First-principles data

Task: estimate the r2SCAN+rVV10 result for the (010) surface of orthorhombic Bi3SiS6 (Cmc21).
Answer: surface formation energy 0.24 J m⁻²

Q: What does r²SCAN give for the (011) surface of orthorhombic GaAsO4 (C2221)?
A: The surface formation energy is 0.79 J m⁻².

Task: estimate the r2SCAN's bands fitted to HSE06's (with spin-orbit coupling) result for hexagonal Li2O2 (P63/mmc).
Answer: Eg used (HSE06+SOC) 4.43 eV

Q: What does r²SCAN give for the (110) surface of tetragonal Cu2MgSnSe4 (I-4)?
A: The surface formation energy is 0.75 J m⁻².

Q: What does HSE06 give for orthorhombic Ba2HgSe3 (Pnma)?
A: The calculated Eg (direct) is 1.83 eV and the calculated electronic band gap Eg with SOC included is 1.71 eV.

Q: What does r²SCAN give for tetragonal Y4P3Se (I4/mmm)?
A: The volume is 23.1 Å3/atom.

Task: estimate the G0W0 from r2SCAN result for orthorhombic Ba2Cd3Bi4 (Cmce).
Answer: G0W0 band narrowing at the Fermi level (r2SCAN starting point) -2 %, r2SCAN+G0W0 occupied QP bandwidth 5.31 eV and quasiparticle residue ZF at the Fermi surface in G₀W₀ starting from r2SCAN 0.707

Q: What does r²SCAN give for the (001) surface of monoclinic Sr4V4O11 (C2)?
A: The ionization potential is 3.12 eV.

Q: What does r²SCAN give for LaReN3 (R-3c)?
A: The magnetic moment per atom is 0.00 Bohr magnetons per atom.

Task: estimate the r²SCAN result for SrErCd4 (P6/mmm) (wavelength: 633, thickness: 10).
Answer: b* 3, chroma C* 4, flat-surface solar absorptance 42 %, visible light transmission (VLT) at 10 nm film thickness 36 %, bandwidth of hyperbolic dispersion 0.00 eV and variation of reflectance R with polarisation at 633 nm 6 points

Q: What does r²SCAN give for the (210) surface of cubic Nb3Bi (Pm-3n)?
A: The WF is 4.02 eV.

Task: estimate the r²SCAN result for the (001) surface of orthorhombic ZrTa2C2 (Immm).
Answer: WF 2.57 eV

Q: What does HSE06 give for K2Si2S5 (C2/c)?
A: The calculated band-gap energy is 4.32 eV.

Task: estimate the r²SCAN result for the (11-23) surface of rhombohedral Cd4SeS3 (R3m).
Answer: surface formation energy 0.55 J m⁻²

Task: estimate the r2SCAN, intrinsic part, bands filled at 300 K result for cubic Sr3Nb4O12 (Im-3m).
Answer: σSH (r2SCAN, spin ∥ spin current) 0 ħ/e S/cm and spin-Hall conductivity (SHC) at the r²SCAN level -36 ħ/e S/cm

Task: estimate the r2SCAN+DMFT at 600 K with J = 1.1 eV and a fixed double counting, paramagnetic, with an assumed rate for phonons result for rhombohedral Y2Mn5Co12 (R-3m) (j: 1.1, double counting: fixed, bands: r2scan, kelvin: 600).
Answer: electrical resistivity ρ of the paramagnetic phase at 600 K from DMFT 126 uOhm cm and thermopower S (DMFT, PM phase, 600 K) 7 uV/K

Q: What does Meep, on r2SCAN with the gap of HSE06 give for trigonal Ba3MgRe2O9 (P-3m1)?
A: The polarization extinction ratio (PER) of the wire grid at 193 nm is 9.8 dB and the wire-grid polarizer transmittance at 193 nm is 36 %.

Q: What does r2SCAN+rVV10 give for orthorhombic La3RuAg (Pnma)?
A: The magnetic moment per atom is 0.00 Bohr magnetons per atom.

Task: estimate the PBEsol, for the best-conducting or the mean polarisation result for orthorhombic ZrTiC (Imma) (wavelength: 633, thickness: 10) (remark: above a zero of ε1 at 0.30 eV that is too damped to count).
Answer: lowest plasmon energy (best-conducting or mean polarization) 16.24 eV

Task: estimate the phonons at Γ and the response to a field (r2SCAN) result for CdSnO3 (Pnma).
Answer: static dielectric constant εs (AMSET input) 25.4 and effective polar phonon frequency in energy units 49 meV

Task: estimate the r²SCAN result for rhombohedral Pd4In3 (R-3).
Answer: compression modulus 126 GPa

Task: estimate the r²SCAN result for tetragonal YCo9Si2 (I41/amd).
Answer: plasma frequency anisotropy ωp,mid/ωp,max along the principal axes 0.97, flat-surface solar absorptance 36 %, visible light transmission (VLT) at 10 nm film thickness 18 %, localized surface plasmon resonance quality factor −ε1/ε2 at 633 nm 0.15, power reflection coefficient at 633 nm 61 % and variation of reflectance R with polarisation at 633 nm 1 points

Task: estimate the Boltzmann equation in r2SCAN result for Cu2ZnSiS4 (Pmn21).
Answer: off-diagonal fraction κOD/κL at 300 K (BTE, r2SCAN) 2.09 %, κL anisotropy (max/min) at 300 K from the r²SCAN phonon BTE 1.32, minimum principal component of κph(300 K) from the BTE at the r²SCAN level 6.52 W/(m·K), mean relative phonon linewidth at 300 K (r2SCAN) 2.3 % and lattice thermal conductivity (κxx + κyy + κzz)/3 at 300 K (r2SCAN, BTE) 7.57 W/(m·K)

Q: What does r²SCAN give for the (0001) surface of δ-WN?
A: The surface formation energy is 0.06 J m⁻².

Task: estimate the r²SCAN result for the (100) surface of V3Te (Pm-3n).
Answer: surface formation energy 1.95 J m⁻²

Task: estimate the r2SCAN with the gap of HSE06, with independent particles result for monoclinic Tl2Ti4O9 (C2/m).
Answer: film extinction coefficient at 365 nm 0.00 and optical constant n of the film at a wavelength of 365 nm 2.53

Task: estimate the r2SCAN, harmonic result for orthorhombic Ba5In2Sb6 (Pbam).
Answer: single-axis r.m.s. atomic displacement √⟨u²⟩ of Sb at T = 298 K (r2SCAN meta-GGA) 0.1114 Å

Task: estimate the r²SCAN result for tetragonal PdSe (P42/m).
Answer: compression modulus 103 GPa

Task: estimate the r²SCAN result for cubic Laves phase LuIr2.
Answer: shear modulus μ 101 GPa and Young's modulus E 264 GPa

Task: estimate the r²SCAN result for GaGeO3 (P-31m).
Answer: a-axis lattice thermal conductivity at 300 K (r2SCAN, phonon BTE) 43.47 W/(m·K), κph(300 K) parallel to b from the Peierls–Boltzmann equation at the r²SCAN level 43.47 W/(m·K), c-axis lattice thermal conductivity at 300 K from the Boltzmann transport equation with r2SCAN 21.65 W/(m·K), phonon MFP at 50% of cumulative κL at 300 K from the Boltzmann transport equation with r2SCAN 261.6 nm, directionally averaged lattice thermal conductivity κl at 300 K for a monoisotopic composition (Peierls–Boltzmann equation, r2SCAN) 37.06 W/(m·K) and four-phonon scattering rate of heat-carrying phonons normalized to their total rate at 300 K (Boltzmann equation, r2SCAN functional) 3.4 %

Task: estimate the r²SCAN result for orthorhombic VMnB3 (Cmcm).
Answer: volume 8.0 Å3/atom

Task: estimate the HSE06 result for tetragonal Ba3Y2O6 (I4/mmm).
Answer: calculated Eg (direct) 3.99 eV